First-principles data

clean alpha-Al2O3 (0001), ordered monolayer of the phosphonic acid C6H2F5O3P (R-PO(OH)2 → RPO3H* + H*, R = pentafluorophenyl, H* on a surface anion) by optB88-vdW on rev-vdW-DF2 geometries (remark: this kind of calculation missed its lab check; at one density or more, protons moved, so the layer isn't quite the equation's product; at one density or more, includes a rearrangement of the surface) -> SAM packing density with the lowest energy per adsorbate (2.04 vs 2.56 vs 3.41) 2.56 molecules/nm²
amorphous mixed oxide of indium, gallium and zinc in the atomic proportions 3:2:1, Ga atom (with a share of the trapped electrons; neighbours O at 1.88, 1.92, 1.93 and 2.19 Å; nearest metal In at 2.85 Å; 1.76 Å from the defect) at an O vacancy holding one H (charge -1; as H on metal; the missing O was bonded to 1 In, 1 Ga and 1 Zn; nearest metals In at 1.7 Å, Ga at 1.8 Å, Ga at 2.7 Å, Ga at 3.1 Å and In at 3.7 Å) by r2SCAN ΔSCF (remark: not checked against measurements; a learned potential made the glass; metals trap two of the electrons, and in HSE06 such forms are almost never as stable as charge +1; includes a lasting rearrangement of the glass; without the cell's charged background, about 0.2 eV higher per unit of positive charge) -> Ga 2p chemical shift in binding energy, referenced to the average of all Ga sites in the defect-free film -0.49 eV
α-cristobalite SiO2(101) with 4.9 single silanols per nm², band of the Hf-O stretch of OH bonded to Hf (mixed with the bend of OH bonded to Hf; the 2nd highest in wavenumber of 3 such; one mode per cell) at the reacting site before the step Hf-O-H* + GaMe3 → Hf-O-GaMe2* + CH4 (earlier: HfCl4 binds at O-H and loses Cl as HCl, then H2O replaces the grafted group's Cl with OH, releasing HCl (three times)), 1.6 nm² cell by r2SCAN+rVV10 (remark: such values missed their lab check in r2SCAN+rVV10; less sure, as it couples to atoms that were held) -> ν̃_harm 616 cm⁻¹
C-type Sc2O3, V_Sc-V_O associate, charge -3, on the Sc site with 6 O at 2.12 Å, atom: Sc with 5 O at 2.06 to 2.22 Å, 2.1 Å from the defect by HSE06 ΔSCF on r2SCAN geometries (remark: such values missed their lab check, which had only other elements) -> ΔEB(Sc 2p) relative to the same site in the perfect lattice -2.79 eV, ΔEB(Sc 2p) relative to the perfect-crystal Sc site average -2.82 eV